Within PBEsol, Ti₄AlO₂S [P6̄m2, No. 187] is found to have a room-temperature resistivity of 112.8 micro-ohm cm.
Within PBEsol, MgRh2Si [Fm-3m] is found to have a room-temperature resistivity of 6.6 micro-ohm cm.
Within r²SCAN, PtGa [P6₃/mmc, No. 194] (using the PtSn cell parameters) is found to have a room-temperature resistivity of 18.3 micro-ohm cm.
Within PBEsol, TaW₅Nb₂ [I4/mmm, No. 139] (using the TaW₅Mo₂ cell parameters) is found to have a room-temperature resistivity of 3.4 micro-ohm cm.
Within r²SCAN, TaB2 [I41/amd] is found to have a room-temperature resistivity of 9.2 micro-ohm cm. When TaB2 (P6/mmm) is measured, the resistivity is 32.5 μΩ cm (300 K).
Nb₅As₂P₃ [P6̄m2, No. 187] was studied in r²SCAN (remark: doubtful), where its room-temperature resistivity equals 26.9 micro-ohm cm.
Within r²SCAN, TaRhCu4 [F-43m] is found to have a room-temperature resistivity of 22.8 micro-ohm cm.
cupric oxide [P4₂/mmc, No. 131] (under uniaxial strain of +1.2% in the [001] direction) was studied in PBEsol, where its room-temperature resistivity equals 32.5 micro-ohm cm.
Mo₂IrRh [P4/mmm, No. 123] was studied in PBEsol, where its room-temperature resistivity equals 6.7 micro-ohm cm.
Hf2ZrTiN4 [P-6m2] was studied in PBEsol, where its room-temperature resistivity equals 18.6 micro-ohm cm.
Ti₂AlN MAX phase (+2.25% shear deformation between [0001] and [112̄0]) was studied in r²SCAN, where its room-temperature resistivity equals 18.9 micro-ohm cm. In the lab, unstrained Ti2AlN (P63/mmc) shows a resistivity of 25 μΩ cm (ceramic).
Within r²SCAN, TiZn₆Rh [Fm3̄m, No. 225] is found to have a room-temperature resistivity of 39.8 micro-ohm cm.
Within PBEsol, PdAg₇ [Fm3̄m, No. 225] is found to have a room-temperature resistivity of 2.0 micro-ohm cm.
Within PBEsol, W₂NbSb [P4₂/mmc, No. 131] (using the Ta₂NbSb cell parameters) is found to have a room-temperature resistivity of 28.2 micro-ohm cm.
TiCuAl₂ [I4̄m2, No. 119] was studied in PBEsol, where its room-temperature resistivity equals 33.8 micro-ohm cm.
NiCo₂Ge₂ [P3m1, No. 156] was studied in r²SCAN, where its room-temperature resistivity equals 18.6 micro-ohm cm.
cobalt disilicide [Cmce, No. 64] was studied in r²SCAN, where its room-temperature resistivity equals 8.6 micro-ohm cm. In experiments on CoSi2 (Fm-3m), the resistivity is 17.2 μΩ cm (single crystal, 298 K, high residual resistivity from defects).
MgSc₃Cu₂ [P4/mmm, No. 123] (using the MgSc₃Ru₂ cell parameters) was studied in PBEsol, where its room-temperature resistivity equals 33.8 micro-ohm cm.
MgZr₂Al [P4/mmm, No. 123] was studied in r²SCAN, where its room-temperature resistivity equals 35.0 micro-ohm cm.
Within PBEsol, V₄InGaC₂ [P6̄m2, No. 187] is found to have a room-temperature resistivity of 22.7 micro-ohm cm.
Within PBEsol, VNb₂ [P3̄m1, No. 164] is found to have a room-temperature resistivity of 31.1 micro-ohm cm.
Within PBEsol, ScNb2B4 [Immm] is found to have a room-temperature resistivity of 9.9 micro-ohm cm.
Within PBEsol, CaMgAu₂Si [I4̄m2, No. 119] is found to have a room-temperature resistivity of 27.2 micro-ohm cm.
HfZrMo2Si2 [Cm] (on the lattice of HfZrTa2Si2) was studied in PBEsol, where its room-temperature resistivity equals 57.0 micro-ohm cm.